First-principles data

zinc sulfide (P3m1, no. 156); PET-MAD-S 1.6+D3(BJ) (machine-learned potential); relative total energy (P63/mmc phase taken as zero) 70.60 meV atom⁻¹
AgCu2In (F-43m); r2SCAN meta-GGA (remark: doubtful: it includes the strain energy of another functional's geometry); E_f 0.08 eV/atom
lanthanum manganite (Pnma, no. 62); optB86b-vdW; density of states N(E) averaged over approximately EF ± 0.4 eV 0.234 states/eV per atom; spin polarization ratio near the Fermi energy 3.13 %; largest local magnetic moment (spin contribution) 3.531 Bohr magnetons [experiment: ordered moment = 3.7 μB (orthorhombic, for Mn, 4.2 K)]
Pt3In5Al (P3m1, no. 156), -1.5% [0001] uniaxial strain; PW91; density of states N(E) averaged over approximately EF ± 0.2 eV 0.380 states/eV per atom
LiAgB2H8 (P3m1, no. 156); WC (remark: doubtful: it includes the strain energy of another functional's geometry); E_f -0.10 eV/atom
K4HgAs2 (R-3m, no. 166); PBE+D3 (remark: without LO-TO splitting); highest phonon wavenumber at q = 0 (without LO–TO splitting) 221 1/cm
Li8MgCo4Hg3 (P-42m, no. 111); DFT (PBE); largest local magnetic moment (spin contribution) 1.530 Bohr magnetons
MnVO4 (Cmcm, no. 63); DFT-LDA; lattice parameter a 5.484 Å; unit cell dimension b 8.149 Å; cell parameter along the c axis 5.640 Å; density ρ 4.476 g/cm³; mean nearest-neighbor separation 1.740 Å; shortest center-to-vertex distance in the Mn coordination polyhedron 1.853 Å